DFT results

When an O atom (bonded to 2 In and 1 Ga; 3.16 Å from the defect) at interstitial H (charge +1; as a hydroxyl; nearest metals Zn at 2.4 Å, In at 2.5 Å, Zn at 2.6 Å, Ga at 3.3 Å and Ga at 3.7 Å) in InGaZnO4 (amorphous, low density, 4.75 g/cm³) is calculated with LAK on r2SCAN geometries (remark: such values missed their lab check; a learned potential made the glass), the quadrupole coupling C_Q of ¹⁷O is 4.74 MHz.